Calculated properties

| Compound | Symmetry | Case | Theory | Remark | Result |
|---|---|---|---|---|---|
| CaC6 | R-3m | - | r2SCAN+rVV10 | - | shear modulus 114 GPa; Young's modulus 281 GPa |
| Bi2CaO5 | Pbca | (001) face | r²SCAN | - | surface energy 0.7 J/m2 |
| LuAuO2 | P63/mmc | - | HSE06 | - | least vertical distance from the electrons' band to the next, near its edge, in HSE06, up to 5 eV 0.30 eV |
| MnCuSe2 | I-42d | (213) face | r²SCAN | - | surface energy 0.5 J/m2 |
| Cd7Mg23CuTlS32 | Cm | - | r2SCANh | - | calculated band gap 1.7 eV |
| Bi2Al2Ru6Ti6Mg | I-4m2 | - | PBEsol | - | density 7.49 g/cm³; energy above competing phases 117 meV/atom; states at Fermi level 0.55 per eV per atom |
| Mg23NaON7F24 | P4mm | - | r2SCAN+rVV10 | - | formation energy -2.9 eV/atom |
| VSbO4 | C2/c | (110) surface | r2SCAN+rVV10 | perhaps lowered by a distortion | surface energy 0.3 J/m2 |